First-principles data

TaRu4Au [F-43m, #216] / TM / density of states within about 0.2 eV of the Fermi level: 1.396 states/eV per atom
Na2Sc2As2O [I4/mmm], +2.4% uniaxial strain along [001] / HSE (remark: doubtful) / computed smallest direct gap: 0.216 eV